* InAlSeS [Cm, No. 8]: r²SCAN E_form -0.87 eV atom⁻¹
* Hf2Zr2S7Te [Pm], Se substituting for S (site 3 of 7), 1 in 14: HSE06+D3(BJ) density of states N(E) averaged over approximately E_F ± 0.4 eV 0.073 states/eV per atom